Computed values

| Crystal | Space group | System | Functional | Remark | Result | measured |
|---|---|---|---|---|---|---|
| ThSbTe | P4/nmm | - | r2SCAN+rVV10 | - | volume per atom 29.8 A^3/atom | - |
| AgLiI₂ | Pna2₁ | - | r2SCAN+rVV10 | - | modulus of rigidity (G) 4.7 GPa; Young's modulus E 13.2 GPa | - |
| NbSeS | Pm | - | r2SCAN | - | volume per atom 22.1 A^3/atom | - |
| CdLaLiSb₂ | P3m1 | - | r2SCAN | - | magnetic moment per atom 0.00 μ_B/atom | - |
| InAuBa₆N₂ | Cm | - | r2SCAN | - | E_form -0.61 eV per atom | - |
| Cd2(AsO4)F | C2/c | - | r2SCAN | - | theoretical Kane energy at the minimum direct band gap 0.00 eV | - |
| TiZn₂ON₂ | Cmc2₁ | - | Boltzmann equation in r2SCAN | - | isotropic average of the lattice thermal conductivity at 300 K at the r2SCAN level 6.7 W/m-K | - |
| RhPdH4 | P4/mmm | - | PBEsol | - | minimum eigenvalue of the electron-phonon resistivity tensor ρe-ph at 300 K 20.25 μΩ cm; electrical resistivity anisotropy ratio (max/min) 1.04; Ziman resistivity ρe-ph at T = 77 K 3.31 μΩ cm; temperature coefficient of the phonon-limited resistivity at 300 K 0.47 % per K; Drude relaxation time at 300 K 8.4 fs; unscreened plasma energy ħω_p calculated with the PBEsol functional 5.30 eV | - |
| Si₂As₆O₇ | R3̄ | - | r2SCAN | - | volume per atom 22.6 A^3/atom | - |
| Na₃NbSbO₁₄P₃ | Cc | - | at 0 K, r2SCAN | - | maximum clamped Pockels coefficient r^S 17.71 pm/V; maximum clamped electro-optic figure of merit n³r 102.4 pm/V; maximum ratio of clamped n³r to the dielectric constant in the field direction 6.29 pm/V | - |
| MnLuC₂ | P6₃/mmc | - | a learned potential, quasi-harmonic to first order, on a structure that the potential relaxed and DFT didn't | - | MLIP-predicted CLTE at T = 300 K, averaged over the three axes 7.1 ppm/°C; average linear CTE (300–1000 K, MLIP) 8.3 ppm/°C; average Grüneisen parameter at 300 K from a machine-learning potential 1.20; thermal pressure coefficient αK_T at 300 K (MLIP) 3.25 MPa/K; linear thermal expansion coefficient along the a axis at 300 K from a machine-learning potential 7.2 ppm/°C; linear thermal expansivity parallel to b at T = 300 K (machine-learned force field) 7.2 ppm/°C | - |
| SnInNaTe₄ | I4̄ | - | r2SCAN+rVV10 | - | volume per atom 38.1 A^3/atom | - |
| cristobalite-type BAsO4 | I-4 | - | r2SCAN | - | hole effective mass in the heaviest direction 3.46 m0; separation ΔE between the top valence band and the next lower band at the hole band edge 0.30 eV; minimum vertical separation between the two lowest conduction bands near the CBM 2.98 eV; minimum splitting between the top two valence bands near the VBM 0.00 eV | - |
| NbAlBa₂O₆ | P3̄m1 | - | r2SCAN | - | ρ 6.20 g/cm³; energy relative to competing phases 15 meV atom⁻¹; cohesive energy (E_coh) 6.34 eV per atom | - |
| MgTl₂Cl₂ | R3̄m | - | r2SCAN, for the best-conducting or the mean polarisation | - | lowest plasmon energy for the electric field along the most conductive direction or averaged over directions 3.99 eV | - |
| BaCa2Au4 | Immm | - | PBEsol with the coupling to phonons | - | electronic specific heat coefficient γ 8.03 mJ/(mol K²) | - |
| AlKS₂ | I4̄2d | - | r2SCAN | - | volume per atom 25.0 A^3/atom | - |
| Cs₂GeF₆ | Fm3̄m | - | HSE06 | - | E_form -2.89 eV per atom | - |
| SnAgCu | Pnma | - | r2SCAN | - | volume per atom 18.5 A^3/atom | - |
| Zr₃N | P6₃/mmc | - | PET-OMAD | - | isochore slope dP/dT at 300 K computed with a machine-learned force field 2.55 MPa/K | - |
| Cs₂O₂ | Cmce | - | r2SCAN | - | ρ 4.71 g/cm³; energy relative to competing phases 12 meV atom⁻¹; cohesive energy (E_coh) 2.89 eV per atom | Cs2O2 (Immm): density 4.74 g/cm³ (powder, X-ray density) |
| GeP₂ | I4̄2m | - | HSE06 | - | theoretical Eg 1.89 eV | - |
| SnInI₃ | R3̄ | - | r2SCAN+rVV10 | - | ρ 4.70 g/cm³; energy relative to competing phases 51 meV atom⁻¹; cohesive energy (E_coh) 2.54 eV per atom | - |
| SrMg2Cl6 | P-31m | - | r2SCAN+rVV10 | - | theoretical Eg 6.24 eV | - |
| Sc₆PtCl₁₀ | P1̄ | gap: G0W0, wavelength: 589, thickness: 30 | r2SCAN+rVV10 with independent particles and G0W0's gap, where absorption reaches 1 per μm | by direct transitions alone, 0.16 eV above the indirect gap | threshold energy hν for an absorption coefficient of 1 per micron 1.58 eV | - |
| LiBO2 | I-42d | - | r2SCAN | - | total (electronic + ionic) dielectric constant 7.7 | - |
| Hf₂CaBaO₆ | P4₂mc | - | PBEsol | - | theoretical direct band gap 3.85 eV | - |
| I3Cl | Pmmn | - | r2SCAN+rVV10 | - | volume per atom 37.3 A^3/atom | - |
| Ra₂P₂Se₆ | R3̄m | - | HSE06 | - | theoretical direct band gap 2.02 eV; theoretical band gap with SOC 1.71 eV | - |
| TlBH₄ | P4/nmm | - | r2SCAN+rVV10 | - | volume per atom 11.3 A^3/atom | - |
| MoCd₂MgO₆ | R3 | - | r2SCAN | - | theoretical direct band gap 2.02 eV | - |
| Li3RhH4 | I4/mmm | - | r2SCAN | - | magnetic moment per atom 0.00 μ_B/atom | - |